Simulation summary

Q: What does DFT-r2SCAN give for an unsupported nanowire of diameter 0.42 nm with its axis along [100], made of orthorhombic ZrSi<sub>2</sub> (Cmcm) (wire stoichiometry ZrSi<sub>2</sub>, 3 atoms in the 1D unit cell) (remark: magnetic here, unlike the bulk, perhaps spuriously; another spin state competes)?
A: The largest local magnetic moment on any atom is 0.81 μ_B, the min. on-site moment μ<sub>min</sub> (negative if antiparallel to μ<sub>max</sub>) is -0.01 μ_B and the summed site magnetic moments Σm_i per 3-atom cell is 0.80 μ_B.

Task: estimate the DFT-r2SCAN result for interstitial F in non-crystalline In-Zn oxide of metal ratio In:Zn = 1:5 (site where it relaxes to a fluoride ion in the -1 charge state, d(F–Zn) = 1.96, 2.04, 2.10 Å, E<sub>F</sub> = E<sub>C</sub>, μ_F = ½E(F<sub>2</sub>)) (remark: a learned potential made the glass; not checked against measurements; one site in one model).
Answer: energy of formation for charge state -1 -2.67 eV

Task: estimate the RPBE on rescaled r2SCAN geometries result for Br bound to the Zr vacancy in cubic ZrN (Fm-3m) (remark: not checked against measurements; the small cell strains the interstitial, raising its energy).
Answer: log10 of the vacancy-to-host-atom ratio at which half of the bromine is trapped at 100 °C -57.0, log10 of the vacancy-to-host-atom ratio at which half of the bromine is trapped at 400 °C -31.9 and log10 of the vacancy-to-host-atom ratio at which half of the bromine is trapped at 800 °C -20.2

Task: estimate the PBE0-D3(BJ) on r2SCAN+rVV10 geometries result for the reaction Si-O + CH3OH → Si-OCH3 + H-O of one molecule with one Si-O bond in Si<sub>40</sub>O<sub>40</sub>N<sub>18</sub>C<sub>10</sub>H<sub>14</sub> model of amorphous SiOCN with 11 at.% hydrogen (one representative site, d(Si–O) = 1.64 Å, ∠Si–O–Si = 120°, attacked Si bound to 2 O + 2 C, leaving O to 2 Si) (remark: the same calculation in r2SCAN+rVV10 missed its lab check on reaction energies; the glass is a bond-switching model; other bonds change too; the attacked bond doesn't fully break).
Answer: reaction energy ΔE referenced to the isolated molecule and the bare glass, negative if favorable 1.44 eV

Task: estimate the HSE06 on r2SCAN geometries result for an In atom (bonded to 6 O; 3.98 Å from the defect) at interstitial H (charge +1; as a hydroxyl; nearest metals Ga at 2.3 Å, Zn at 2.3 Å, Zn at 2.7 Å, Ga at 2.8 Å and In at 3.0 Å) in InGaZnO<sub>4</sub> (amorphous, low density, 5.53 g/cm³) (remark: such values missed their lab check, which had only other elements; a learned potential made the glass).
Answer: ¹¹⁵In nuclear quadrupole coupling constant (C_Q) 120 MHz

Q: What does PBEsol ΔSCF on r2SCAN+rVV10 geometries give for a surface Al atom (bonded to 5 O, and to C of the adsorbate; 1.6 Å below the adsorbate-free surface's top heavy atom) beside reacted AlMe3 (split into C2H6Al (on Al and O) and CH3 (on Al)) on hydroxylated α-Al2O3(1-102), with 4.1 terminal OH and 4.1 bridging OH per nm² (coverage 0.82 per nm²) (remark: its lab check passed, but had no case like this; other products may be lower)?
A: The ΔBE(Al 2p3/2) vs. the substrate peak is 0.30 eV.

Q: What does r2SCAN+rVV10 give for the reaction HBr(g) → Br(surface) + 1/2 H2(g) on restructured C54 TiSi<sub>2</sub>(001) with 0.6 Br nm⁻² adsorbed on the initially bare surface (1.57 nm² supercell) (remark: not checked against measurements; a rebuilt layer, which a real surface needn't reach)?
A: The integral reaction energy at this coverage, averaged from zero coverage is -2.04 eV.

Task: estimate the HISS result for V_Si + 3 H near the Si<sub>4</sub>O<sub>5</sub>N<sub>2</sub>/Si(001) interface (1.0 Å from interface 1 on the Si side) (remark: one site in one model; not checked against measurements).
Answer: energy required to remove 3 H as free atoms, with the charge staying at +1 9.06 eV, energy required to remove 3 H as free atoms, with the charge staying at 0 9.03 eV, binding energy relative to 3 free H atoms (positive if bound), Fermi level at the VBM of Si 9.06 eV, energy released on binding 3 free H atoms, E<sub>F</sub> at mid-gap of Si 9.06 eV and energy gained on binding 3 isolated hydrogen atoms, Fermi level at the CBM of Si 9.11 eV